Computed values

Calculations on Sr₄NbSnTi₂O₁₂ [#139] with DFT (LDA) yield an enthalpy of formation of -3.3 eV/atom.
With WC, we obtain for ScAlN₂ [#156] (remark: doubtful: it includes the strain energy of another functional's geometry) an enthalpy of formation of -1.8 eV/atom.
With r2SCAN+D3(BJ), we obtain for NbW₃S₈ [#8] an enthalpy of formation of -1.1 eV/atom.
With DFT-PBEsol, we obtain for Mg₂Zn₄S₃Te₃ [#8] an enthalpy of formation of -0.7 eV/atom.
With DFT-PBE, we obtain for Na₅Li₃HfO₆ [#146] an enthalpy of formation of -1.9 eV/atom.
With PET-MAD-S 1.6 (machine-learned potential), we obtain for MgPd₃N₃F₃ [#6] an enthalpy of formation of -0.5 eV/atom.
Calculations on a two-dimensional structure of WMoS₄ with PET-OMat-S (machine-learned potential) yield an enthalpy of formation of -0.7 eV/atom.
With SCAN, we obtain for Ga₂AsSb [#156] (remark: doubtful: it includes the strain energy of another functional's geometry) an enthalpy of formation of -0.2 eV/atom.
Calculations on GeSiN₂O [#8] with PBEsol+D3(BJ) yield an enthalpy of formation of -1.2 eV/atom.
With BLYP, we obtain for Sr₃CdGe₄Si [#8] (remark: doubtful: it includes the strain energy of another functional's geometry) an enthalpy of formation of -0.3 eV/atom.
Calculations on GeSi3C3Sn [Cm] with DFT-PBEsol yield an enthalpy of formation of 0.5 eV/atom.
With PET-OMAD-S (machine-learned potential), we obtain for SrZn2Cu3 [P6/mmm] an enthalpy of formation of -0.1 eV/atom.
Calculations on NbMoS₃Se [#8] with PBE+D3(BJ) yield an enthalpy of formation of -1.0 eV/atom.
With DFT-PBE, we obtain for Mn₂FeCo₅ [#139] (remark: doubtful: it includes the strain energy of another functional's geometry) an enthalpy of formation of 0.0 eV/atom.
Calculations on RuCuAl₂ [#123] with DFT-PBE (remark: doubtful: it includes the strain energy of another functional's geometry) yield an enthalpy of formation of -0.5 eV/atom.
With DFT (r2SCAN), we obtain for SrBiSbO₆ [#149] an enthalpy of formation of -1.8 eV/atom.